{"formula": "ordered BeGeP₁.₅As₀.₅", "sg": "C2", "case": "B_Be center, site fraction 1/8", "xc": "rSCAN", "remark": "doubtful: it includes the strain energy of another functional's geometry", "substitutional energy [eV]": 1.63}
{"formula": "lead diselenide", "sg": "I4/mcm", "case": "W_Pb center, site fraction 1/8", "xc": "DFT (LDA)", "remark": "doubtful: it includes the strain energy of another functional's geometry", "substitutional energy [eV]": 2.44}